Compound; System; Functional; Remark; Result
interstitial C atom beneath the Ru(10-11) surface; 1.5 carbon atoms per nm², in the most stable of the sites lying up to 2.15 Å under the surface; r2SCAN+rVV10 on rescaled rev-vdW-DF2 geometries; the same calculation in rev-vdW-DF2 missed its lab check on pure metals; "absorption energy (C taken from gaseous CH4 minus 2 H2, negative if exothermic) 2.31 eV; energy relative to C on the surface 1.76 eV"
interstitial B atom beneath the Mo(100) surface; 1.3 boron atoms per nm², in the most stable of the sites lying up to 2.15 Å under the surface; r2SCAN+rVV10 on rescaled rev-vdW-DF2 geometries; "the same calculation in rev-vdW-DF2 missed its lab check on pure metals; a host atom moved far off its site; metastable, as a structure with a displaced host atom lies lower"; "absorption energy (B taken from gaseous BH3 minus 3/2 H2, negative if exothermic) -0.64 eV; energy relative to B on the surface 1.68 eV"